{"compound": "V3TaTi2C4", "space_group": "#164", "method": "mBEEF", "magnetic moment [μB/atom]": 0.26}
{"compound": "InWN3", "space_group": "Pmc21", "system": "+1% biaxial strain in the (001) plane", "method": "r2SCAN", "calculated smallest direct gap [eV]": 1.418}
{"compound": "CrW3O12", "space_group": "#8", "method": "PBEsol", "remark": "doubtful: the cells may differ in a second way, such as a distortion that only some of them made, so their differences needn't come from the stated change", "calculated smallest direct gap [eV]": 1.183}
{"compound": "CaFeOTe", "space_group": "P21/m", "system": "+1% biaxial strain in the (001) plane", "method": "B3PW91", "largest spin moment on one atom [μB]": 3.494}
{"compound": "FeAlAu2O4", "space_group": "#166", "method": "HSE06", "remark": "doubtful", "calculated band gap [eV]": 0.98}
{"compound": "MgCdPt4Ga2", "space_group": "Cmmm", "method": "LDA", "density of states within about 0.2 eV of the Fermi level [states/eV per atom]": 0.261}
{"compound": "IrLu5LaTe2", "space_group": "#38", "method": "PBEsol", "calculated band gap [eV]": 0.00}
{"compound": "Al8SiCN4S2", "space_group": "#38", "system": "under uniaxial strain of -4.5% in the [100] direction, other dimensions fixed", "method": "BLYP", "density of states within about 0.4 eV of the Fermi level [states/eV per atom]": 0.113}